DFT results

[Boltzmann equation in r²SCAN+U] MgFeV2O7 (Cc), temperature: 300: mean width of the phonons, as a share of their frequency, at 300 K by the Boltzmann equation in r2SCAN+U = 3.38 %, share of the lattice thermal conductivity that is tunnelling between modes at 300 K by the Boltzmann equation in r2SCAN+U = 24.19 %
[Boltzmann equation in r²SCAN+U] ordered W0.5Mo0.5O2 (Cmmm, #65), temperature: 300: mean width of the phonons, as a share of their frequency, at 300 K by the Boltzmann equation in r2SCAN+U = 0.85 %, share of the lattice thermal conductivity that is tunnelling between modes at 300 K by the Boltzmann equation in r2SCAN+U = 0.53 %
[Boltzmann equation in r²SCAN+U] trirutile LiFe2F6 (P42nm, #102), temperature: 300, grain: 50: mean width of the phonons, as a share of their frequency, at 300 K by the Boltzmann equation in r2SCAN+U = 3.70 %, share of the lattice thermal conductivity that is tunnelling between modes at 300 K by the Boltzmann equation in r2SCAN+U = 16.42 %
[Boltzmann equation in r²SCAN+U] B1 Mo1 O3 (R-3c, #167), temperature: 300: mean width of the phonons, as a share of their frequency, at 300 K by the Boltzmann equation in r2SCAN+U = 0.58 %, share of the lattice thermal conductivity that is tunnelling between modes at 300 K by the Boltzmann equation in r2SCAN+U = 0.82 %
[Boltzmann equation in r²SCAN+U] Rb6MnInO6 (P21), temperature: 300: mean width of the phonons, as a share of their frequency, at 300 K by the Boltzmann equation in r2SCAN+U = 5.94 %, share of the lattice thermal conductivity that is tunnelling between modes at 300 K by the Boltzmann equation in r2SCAN+U = 42.14 %
[Boltzmann equation in r²SCAN+U] Cr1 Mo1 O3 (R3c, #161), temperature: 300: mean width of the phonons, as a share of their frequency, at 300 K by the Boltzmann equation in r2SCAN+U = 0.66 %, share of the lattice thermal conductivity that is tunnelling between modes at 300 K by the Boltzmann equation in r2SCAN+U = 0.65 %
[Boltzmann equation in r²SCAN+U] F6 Fe1 Mg2 (P42/mnm, #136), temperature: 300: mean width of the phonons, as a share of their frequency, at 300 K by the Boltzmann equation in r2SCAN+U = 1.63 %, share of the lattice thermal conductivity that is tunnelling between modes at 300 K by the Boltzmann equation in r2SCAN+U = 6.88 %
[Boltzmann equation in r²SCAN+U] Cr1 Hf1 O6 Sb1 (P-31c, #163), temperature: 300: mean width of the phonons, as a share of their frequency, at 300 K by the Boltzmann equation in r2SCAN+U = 0.75 %, share of the lattice thermal conductivity that is tunnelling between modes at 300 K by the Boltzmann equation in r2SCAN+U = 1.41 %
[Boltzmann equation in r²SCAN+U] Cd1 Cu1 O6 Pt2 (Cmmm, #65), temperature: 300: mean width of the phonons, as a share of their frequency, at 300 K by the Boltzmann equation in r2SCAN+U = 0.65 %, share of the lattice thermal conductivity that is tunnelling between modes at 300 K by the Boltzmann equation in r2SCAN+U = 0.55 %
[Boltzmann equation in r²SCAN+U] Cd1 Ni2 O8 Pt2 Zn1 (C2221, #20), temperature: 300, grain: 50: mean width of the phonons, as a share of their frequency, at 300 K by the Boltzmann equation in r2SCAN+U = 0.96 %, share of the lattice thermal conductivity that is tunnelling between modes at 300 K by the Boltzmann equation in r2SCAN+U = 2.12 %
[Boltzmann equation in r²SCAN+U] HfW24O50 (P3), temperature: 300, grain: 50: mean width of the phonons, as a share of their frequency, at 300 K by the Boltzmann equation in r2SCAN+U = 0.58 %, share of the lattice thermal conductivity that is tunnelling between modes at 300 K by the Boltzmann equation in r2SCAN+U = 3.57 %
[Boltzmann equation in r²SCAN+U] AlCrMoO6 (P42nm), temperature: 300: mean width of the phonons, as a share of their frequency, at 300 K by the Boltzmann equation in r2SCAN+U = 1.29 %, share of the lattice thermal conductivity that is tunnelling between modes at 300 K by the Boltzmann equation in r2SCAN+U = 2.90 %
[Boltzmann equation in r²SCAN+U] Mg4 O5 V1 (R-3m, #166), temperature: 300: mean width of the phonons, as a share of their frequency, at 300 K by the Boltzmann equation in r2SCAN+U = 0.65 %
[Boltzmann equation in r²SCAN+U] O23 Pb8 Ti8 (Pm, #6): mean width of the phonons, as a share of their frequency, at 300 K by the Boltzmann equation in r2SCAN+U = 4.11 %
[Boltzmann equation in r²SCAN+U] triclinic perovskite bismuth nickelate, temperature: 300: mean width of the phonons, as a share of their frequency, at 300 K by the Boltzmann equation in r2SCAN+U = 2.75 %, share of the lattice thermal conductivity that is tunnelling between modes at 300 K by the Boltzmann equation in r2SCAN+U = 12.19 %
[Boltzmann equation in r²SCAN+U] Ni6SiO8 (Fm-3m), temperature: 300: mean width of the phonons, as a share of their frequency, at 300 K by the Boltzmann equation in r2SCAN+U = 1.50 %, share of the lattice thermal conductivity that is tunnelling between modes at 300 K by the Boltzmann equation in r2SCAN+U = 2.00 %